Computed values

With HSE06 (partly with r2SCAN force constants) + T-matrix and Boltzmann transport, we obtain for interstitial As in wurtzite AlN (uncharged defect with 1 unpaired spin, mean over directions) (remark: the same calculation in r2SCAN missed its lab check; leaves out scattering by the defect's spin or reorientation; rough, as it's largely extrapolated to long waves) a k_L (300 K, defect conc. 1e21 cm⁻³) of 29.9 W/(m K).
With r2SCAN, we obtain for a germanium vacancy close to the interface between SiO2 and Si0.5Ge0.5(001) strained to the Si lattice constant (9.1 Å into Si0.5Ge0.5 from interface no. 2, site having 2 Ge and 2 Si atoms as bonding partners) (remark: one site in one model; shallow levels aren't counted; a nearby site is lower; a lower state of another sort isn't counted) a preferred charge state in the p-type limit (Fermi level at the Si0.5Ge0.5 VBM) of -1 e and a q (E_F at Si0.5Ge0.5 CBM) of -2 e.
Calculations on Ga–As bond oxidation in Ga(OH)2(H2O)-AsH2 (GaAs cluster model) by aqueous H2O2 (etchant 1 mol dm⁻³, 1 additional explicit solvent water, stepwise oxidation) with ωB97M-V/C-PCM//B3LYP-D4 (remark: this method missed its lab check; probably too high, as this functional overestimates saddles with a long O-O bond; includes the metal's uptake of water; the metal may hold too few waters) yield a Gibbs free energy of TS3 relative to separated reactants, As-O formation with Ga-As and O-O cleavage and H transfer, at 25 °C of 114.2 kJ mol⁻¹.
Calculations on gaseous IrCl3Br (name: bromotrichloroiridium) with G0W0@ωB97X-D3(BJ)//ωB97X-D3(BJ) (remark: not checked against measurements; a ground state's spin is unsure) yield an ionisation energy of occupied level 19, counted from the highest, degenerate levels grouped of 14.4 eV, an ionisation energy of occupied level 20, counted from the highest, degenerate levels grouped of 14.7 eV, an ionisation energy of occupied level 21, counted from the highest, degenerate levels grouped of 15.0 eV, an ionisation energy of occupied level 22, counted from the highest, degenerate levels grouped of 15.5 eV, an ionisation energy of occupied level 23, counted from the highest, degenerate levels grouped of 15.7 eV and an ionisation energy of occupied level 24, counted from the highest, degenerate levels grouped of 16.0 eV.
Calculations on Sc incorporated on the Mg sublattice paired with Sc incorporated on the Mg sublattice in MgO (space group Fm-3m, #225) (charge +1, spin 1/2, about D2h symmetry) with PBEsol on HSE06 geometries yield a summed spin population Σρ(Mg) of 0.05 electrons, a summed spin population Σρ(O) of 0.19 electrons and a summed spin population Σρ(Sc) of 0.76 electrons.
Calculations on an O atom (bonded to 1 Ga and 3 Zn; 3.18 Å from the defect) at an O vacancy (charge 0; the missing O was bonded to 1 Ga and 2 Zn; nearest metals Ga at 1.5 Å, Zn at 1.5 Å, Zn at 2.1 Å, Ga at 3.2 Å and Zn at 3.4 Å) in non-crystalline Ga-Zn oxide of metal composition Ga:Zn = 1:2 with r2SCAN (remark: such values missed their lab check; a learned potential made the glass) yield a C_Q(¹⁷O) of -3.61 MHz and an EFG asymmetry parameter η of 0.50.
With LAK on r2SCAN geometries, we obtain for an O atom (bonded to 4 In; 2.40 Å from the defect) at interstitial H (charge +1; as a hydroxyl; nearest metals Zn at 2.3 Å, In at 2.6 Å, In at 2.7 Å, In at 2.8 Å and In at 3.0 Å) in non-crystalline In-Zn oxide of metal composition In:Zn = 2:1 (remark: such values missed their lab check; a learned potential made the glass) a C_Q(¹⁷O) of 3.01 MHz.
Calculations on the etch step Cl2(g) → 2 Cl (near the surface, with no covalent bond to it), with none of the surface's bonds parted (the first reaction of Cl2 near the C-C dimer bond of (*C)2(*CH)CH) on diamond(100)(2×1) with each dimer atom capped by one H (surface unit cell of 1.01 nm²) with transition-state theory on HSE06-D3(BJ)//r2SCAN+rVV10 (remark: r2SCAN+rVV10 missed its lab check on barriers; a spin crossing wasn't calculated; another bond may react more easily; its electronic state is in doubt) yield a log10 of the rate per vacant site in s⁻¹ for barrier crossing from the gas phase, 1 Torr and 25 °C of -24.7, a log10 of the rate per vacant site in s⁻¹ for barrier crossing from the gas phase, 1 Torr and 250 °C of -12.6, a log10 of the rate per vacant site in s⁻¹ for barrier crossing from the gas phase, 1 Torr and 600 °C of -5.9, a log10 of the kinetic constant in s⁻¹ for the adsorbed molecule passing over the barrier at 25 °C of -18.6 and a log10 of the kinetic constant in s⁻¹ for the adsorbed molecule passing over the barrier at 250 °C of -5.2.
Calculations on nitrogen vacancy near the interface of (0001)-oriented GaN with Al2SiO5 (6.2 Å into the GaN from interface 2, the N face, (000-1), of GaN against Al2SiO5, total charge +2, reaction: H in the N vacancy → the vacancy + H on a nearby anion) with HSE06 + transition-state theory with a kT/h prefactor (remark: one path at one site in one model; not checked against measurements) yield a log10(k_forward [s⁻¹]), ZPE included, at 125 °C of -16.5 and a log10(k_forward [s⁻¹]), ZPE included, at 400 °C of -4.2.
Calculations on the reaction Si-H + HCl → Si-Cl + H2 of one molecule with one Si-H bond in a-Si:H (10% H, H12Si108 cell) (bond length 1.49 Å at one typical site, Si under attack bonded to 2 H and 2 Si, leaving H to 1 Si) with transition-state theory on r2SCAN+rVV10 (remark: not checked against measurements; a learned potential made the glass; some cells of the glass have a lower form; may be several orders of magnitude too high; no tunnelling or back reaction) yield a log10 of the rate in s⁻¹, normalized per bond, at the equilibrium gas loading for 1 bar and 25 °C of -21.5.
Calculations on Ta on Hf's site near the interface of amorphous HfO2 on amorphous SiO2 (0.1 Å into the amorphous HfO2 from interface 2, at a site bonded to 7 O) with HSE06 (remark: one site in one model; the glass itself may hold the carrier; includes a wider rearrangement of the stack; not converged with the cell's size; this method missed its lab check) yield a thermodynamic transition level ε(-3/-4) relative to the valence band maximum of amorphous SiO2 of 5.97 eV and an energy from the -3/-4 transition level up to the amorphous SiO2 CBM of 1.50 eV.
Calculations on Zn at the (21-31) twin boundary in hcp Ru (substituting for Ru 0.2 Å from the boundary plane, one solute atom per 0.93 nm²) with r2SCAN (remark: this method missed its lab check) yield a dopant or impurity segregation energy, bulk Ru substitutional site as zero (negative if trapped) of -0.63 eV.
Calculations on SnCu3 (space group Pmmn, #59) (D0a, axes ordered b < c < a, shear system (001)[010] with the remaining five stress components relaxed) with RPBE (remark: not checked against measurements) yield a shear strain (engineering) at peak stress of 12.2 %.
With PBEsol, we obtain for the band of the Hf-S stretch of SH bonded to Hf (mixed with the torsion of SH bonded to Hf; one mode per cell) at the reacting site after the step O-HfI3* + H2S → O-HfI2(SH)* + HI (earlier: HfI4 binds at O-H and loses I as HI) on α-cristobalite SiO2(101) with 4.9 single silanols per nm² (1.6 nm² cell) (remark: not checked against measurements; the product may have lower forms; less sure, as it couples to atoms that were held) a per-cell infrared absorption intensity for light polarized normal to the surface of 0.7 km/mol.
Calculations on S-doped monoclinic HfO2 (P21/c) with S on 1.56% of anion sites (fully relaxed Hf32O63S supercell) with r2SCAN (remark: not checked against measurements) yield a relative energy (polar Pca2_1 phase = 0) of -61.4 meV per formula unit.
Calculations on the reaction Rh(MeCp)(chd)* → Rh(MeCp)* + chd* on Rh(111) precovered with 7.6 O per nm² (1.57 nm² cell, chd: 1,3-cyclohexadiene) with optB88-vdW//rev-vdW-DF2 (remark: the same calculation in rev-vdW-DF2 missed its lab check on clean surfaces' barriers; the layer has a lower arrangement that the search missed; the search may have missed a lower arrangement of the layer; any barrier to entering the layer is left out; DFT didn't follow the whole path) yield an apparent activation energy relative to the gas-phase reactant of -0.77 eV.
With harmonic transition-state theory on r2SCAN+rVV10//rev-vdW-DF2, we obtain for the reaction Sc(Me-amd)Cp2* → Sc(Me-amd)(Cp)* + (Cp)* on Al/Sc-terminated Al3Sc(111) precovered with 3.4 C2H5 per nm² (2.03 nm² cell, Me-amd: N,N'-dimethylacetamidinate) (remark: the same calculation in rev-vdW-DF2 missed its lab check on clean surfaces' barriers; may be too fast, as any rise to the separated fragments isn't counted) a log10(k_f/s⁻¹) at 200 °C of -0.6, a log10(k_f/s⁻¹) at 300 °C of 1.6 and a log10(k_f/s⁻¹) at 400 °C of 3.1.
With r2SCAN+rVV10 on rescaled r2SCAN geometries, we obtain for S migration by the interstitial mechanism in RuO2 (space group P42/mnm) (remark: not checked against measurements; run without spin, though r2SCAN would give the crystal moments; a lower path may have been missed) a [001] migration barrier ΔE_mig without zero-point vibrational energy (ZPVE) of 1.62 eV and a diffusion barrier along [001] with r2SCAN zero-point correction of 1.55 eV.
Calculations on the gas-phase ligand exchange TiHF3 + SiH4 → TiH2F2 + SiH3F with r2SCAN-D4//ωB97X-D3(BJ) (remark: not checked against measurements) yield a H(products) − H(reactants) at 298 K of 106.7 kJ mol⁻¹.
Calculations on an O atom (neighbours Ga at 1.88 Å (which has 4 O), Ga at 1.89 Å (4 O), Zn at 1.92 Å (4 O)) in non-crystalline Ga-Zn oxide of metal composition Ga:Zn = 1:1 (non-defective cell, melt-quench realization 6) with r2SCAN (remark: not checked against measurements; a learned potential made the glass) yield an O 1s XPS binding energy shift (initial-state approximation) referenced to the mean of all O sites in the defect-free film of 0.21 eV.
With RPBE//rev-vdW-DF2, we obtain for SiH3Cl* → SiH2Cl* + H* on Br-precovered, Si-terminated Mo3Si(110) (7.4 Br/nm²) (1.35 nm² surface supercell) (remark: the layer rearranges into a higher form than its reference, and a lower one may exist) an activation energy of the reverse reaction from the separately adsorbed products of 0.55 eV and an apparent activation energy relative to the gas-phase reactant of 1.96 eV.
Calculations on the reaction N-H* + W(NtBu)2(NMe2)2 → N-W(NtBu)(NHtBu)(NMe2)2* (addition across a double bond) on β-Si3N4(0001) with NH2 at 6.0 × 10¹⁴ cm⁻² and NH at 6.0 × 10¹⁴ cm⁻² (1.50 nm² surface cell) with transition-state theory on HSE06-D3(BJ)//r2SCAN+rVV10 with a ωB97M-V cluster correction (remark: not checked against measurements) yield a base-10 log of the elementary-step rate constant, in s⁻¹, from the adsorbed initial state at 100 °C of -12.2, a base-10 log of the elementary-step rate constant, in s⁻¹, from the adsorbed initial state at 200 °C of -6.9, a base-10 log of the elementary-step rate constant, in s⁻¹, from the adsorbed initial state at 300 °C of -3.5 and a base-10 log of the elementary-step rate constant, in s⁻¹, from the adsorbed initial state at 400 °C of -1.1.
With r2SCAN+rVV10, we obtain for SiHCl3 on the (111) face of fluorinated bixbyite In2O3 with 3.4 bridging F/nm² (non-dissociative adsorption, θ = 0.56 nm⁻²) (remark: at best metastable, as a reacted form is lower in r2SCAN+rVV10) an adsorbate net charge from Bader analysis of 0.22 e and a vacuum level shift upon adsorption of 0.27 eV.
Calculations on the breaking of the Zr-O bond in a cluster model of ZrO2, Zr(OH)3-OZr(OH)3, on reaction with HF2⁻ in the aqueous phase (+1 explicit H₂O, etchant 1 mol/L, metal coordinates the incoming group first) with LC-ωPBE-D3(BJ)/SMD//B3LYP-D4 (remark: this method missed its lab check; the change with temperature is unreliable; the metal has fewer neighbors than in many solids, so may react far more easily than its film; the metal may hold too few waters; with so few waters the barrier may be far off; ωB97M-V's barriers on metals are below measured ones; forms with a further bridge, which can be much lower, were left out) yield a per-bond log10 TST rate (rate in s⁻¹) for 1 M etchant at T = 80 °C of 4.3.